First-principles data

| crystal | symmetry | case | method | ballistic conductance per unit area across the (001) plane [×10¹⁵ S/m²] | ballistic conductance per unit area across the (100) plane [×10¹⁵ S/m²] | ballistic conductance per unit area across the (010) plane [×10¹⁵ S/m²] | ballistic conductance per unit area across the (110) plane [×10¹⁵ S/m²] | ballistic conductance per unit area across the (101) plane [×10¹⁵ S/m²] | ballistic conductance per unit area across the (011) plane [×10¹⁵ S/m²] |
|---|---|---|---|---|---|---|---|---|---|
| Rh2Y3Si3 | Cmcm | r2SCAN-relaxed structure, a < b < c | GGA-PBEsol | 0.222 | 0.327 | 0.255 | 0.321 | 0.328 | 0.256 |